Simulation summary

* Ti2SiN in R3m: SevenNet-l3i5 (machine-learned potential) shear modulus (Hill average) 83.98 GPa, Young's modulus (Hill average) 218.2 GPa, elastic constant C11 284.6 GPa, elastic constant C12 125.0 GPa, elastic constant C13 128.8 GPa, elastic constant C33 295.5 GPa